HSE06 run on Sc4HfZrCo6 (I4/mmm) finished: formation energy = -0.52 eV per atom
PBEsol run on V6Mo3ZnSn2 (Immm) finished: formation energy = 0.03 eV per atom
HSE06 run on V5TaIr2 (P-4m2) (remark: doubtful: it includes the strain energy of another functional's geometry) finished: formation energy = -0.60 eV per atom
PET-OMat-S (machine-learned potential) run on In2Au4PBi (I4/mmm) finished: formation energy = 0.01 eV per atom
r²SCAN run on LaPtTe (P-6m2) finished: formation energy = -1.29 eV per atom
AM05 run on ZrAlC (P4/nmm) (remark: doubtful: it includes the strain energy of another functional's geometry) finished: formation energy = -0.56 eV per atom
LDA run on In2Ga2STe3 (P3m1) (remark: doubtful: it includes the strain energy of another functional's geometry) finished: formation energy = -0.34 eV per atom
HSE06 run on BaPdZnGa (R3m) (remark: doubtful: it includes the strain energy of another functional's geometry) finished: formation energy = -0.59 eV per atom
r²SCAN run on Sr4GeS5 (I4/mmm) finished: formation energy = -1.97 eV per atom
r²SCAN run on PdAuSn2 (P-3m1) finished: formation energy = -0.33 eV per atom
LAK run on La2W4SiGe3C2 (I4mm) (remark: doubtful: it includes the strain energy of another functional's geometry) finished: formation energy = -0.28 eV per atom
AM05 run on NiCu4 (I4/m) finished: formation energy = 0.01 eV per atom